Calculated properties

When Ru2RhSr6O12 [C2/m] is calculated with DFT (r2SCAN), the elastic constant (C44) is 63.7 GPa, the elastic constant (C55) is 63.4 GPa, the elastic constant (C66) is 108 GPa, the elastic constant (C15) is -0.3 GPa, the elastic constant (C25) is -0.6 GPa and the elastic constant (C35) is 0.6 GPa.